## palladium nickel telluride Pd2NiTe2 [No. 72]
DFT (r2SCAN) results
atomic volume: 18.7 Å³/atom

## magnesium iron germanide MgFe6Ge4, thin film exposing the (0001) face, about 13 Å thick (on the ordered crystal's own axes), with Si for the outermost Ge
DFT (r2SCAN) results
remark: doubtful
vacuum work function: 4.98 eV

## InGaTe2 [I4/mcm], (101) surface, 5.2 Å film
hybrid DFT (HSE06) results
remark: doubtful: it includes the strain energy of another functional's geometry
surface energy σ: 0.12 J m⁻²

## NbW3S4Se4 [P-6m2], neutral S vacancy (next to 3 W), 36-atom cell
rev-vdW-DF2 results
DOS within ~0.4 eV of EF: 0.295 states/eV per atom

## barium copper silicide Ba3Cu3Si2 [No. 166], neutral vacant Ba site (18-fold site), 32-atom cell, from the pure elements
DFT (PBEsol) results
ΔEf: 1.12 eV

## gold silver antimonide Au4Ag7Sb [No. 12], neutral vacant Ag site (site 1 of 4), 36-atom cell, from the pure elements
DFT (r2SCAN) results
ΔEf: 0.77 eV

## ZnCd5S5Se [No. 3]
DFT (PBEsol) results
effective mass of electrons: 0.11 mₑ

## cadmium indium aluminum oxide Cd3InAlO6 [No. 160], neutral vacant Cd site (site 3 of 3), 33-atom cell, from the pure elements
DFT (LDA) results
remark: doubtful: it includes the strain energy of another functional's geometry
ΔEf: 5.46 eV

## Sr2Pd4P3Sb [No. 115], neutral vacant Pd site (site 3 of 3), 30-atom cell
DFT (r2SCAN) results
average outward movement of the atoms coordinating the defect site: -0.001 Å
maximum host-atom displacement: 0.385 Å

## FeAsSb [No. 10]
SCAN results
DOS within ~0.4 eV of EF: 0.330 states/eV per atom

## intermetallic Mg6Pt5Ag, thin film exposing the (001) face, about 14 Å thick ({101} on the underlying tetragonal axes), with In for the outermost Mg
hybrid DFT (HSE06) results
vacuum work function: 4.46 eV

## Sc3Rh4Zn [R-3m]
DFT (r2SCAN) results
enthalpy of formation: -0.98 eV per atom

## intermetallic CaRhSn2 [No. 63], (001) facet, 7.5 Å film
r²SCAN+SOC results
calculated energy band gap: 0.00 eV

## Heusler MgNi2In [No. 225]
DFT (PBEsol) results
DOS within ~0.4 eV of EF: 0.587 states/eV per atom

## InGa2BP4 [Pm]
hybrid DFT (HSE06) results
calculated energy band gap: 1.44 eV

## intermetallic MgZr4Rh5 [No. 123], (110) facet, 9.2 Å film
hybrid DFT (HSE06) results
calculated energy band gap: 0.00 eV

## Sn3Te4 [R-3m]
BEEF-vdW results
DOS within ~0.4 eV of EF: 0.506 states/eV per atom

## gallium aluminum phosphide GaAl2P3 [No. 36], (110) facet, 7.6 Å film
SCAN results
remark: doubtful: it includes the strain energy of another functional's geometry
surface energy σ: 0.92 J m⁻²

## intermetallic MnCoPtAl [No. 216], neutral vacant Al site, 32-atom cell
N12 results
DOS within ~0.4 eV of EF: 0.378 states/eV per atom
spin polarization near the Fermi level: 50.24 %
M_tot per cell: 37.04 Bohr magnetons
maximum spin magnetic moment on a single atom: 3.275 Bohr magnetons

## gallium selenide Ga2Se5 [No. 87]
DFT (LDA) results
calculated max. energy gap near EF: 1.486 eV
calculated highest occupied to lowest unoccupied eigenvalue gap: 1.486 eV

## trigonal Li2ZrF6, (11-20) facet, 10.0 Å film
r²SCAN+D3(BJ)-ATM results
surface energy σ: 0.84 J m⁻²

## intermetallic LaIrSn3 [No. 107], (100) facet, 7.1 Å film
DFT (r2SCAN) results
mean nearest-neighbour (NN) spacing: 2.744 Å
distance between the top and bottom atomic planes of the slab: 5.188 Å
min. internuclear distance: 2.523 Å

## θ-MnN [No. 139], Mg on the Mn site, 1 in 16
DFT (PBEsol) results
substitution energy E_sub: -1.23 eV

## yttrium scandium indium nitride Y3Sc2InN6 [No. 12], Hf on the Y site (site 1 of 2), 1 in 9
DFT (r2SCAN) results
substitution energy E_sub: -0.56 eV